First-principles data

Compound & Symmetry & Case & Functional & Result \\
\hline
Ba7N6Ti & Pbcn, No. 60 & - & a photodiode's simulation (drift-diffusion, with HSE06's gap and AMSET on r2SCAN's bands) & photodiode bandwidth 0.83 GHz; bandwidth-efficiency product 0.83 GHz; saturation current density 149.1 A/cm²; quantum efficiency at 355 nm 100 % \\
BaSnTe4Tl2 & I-42m, No. 121 & - & r2SCAN & volume 36.5 Å³ per atom \\
GeLa2S & I41/amd, No. 141 & (105) surface & r2SCAN & work function 2.99 eV \\
HgCd3Te4 & P-43m & - & strained cells' levels (r2SCAN, without spin-orbit coupling) & holes' deformation potential 2.3 eV \\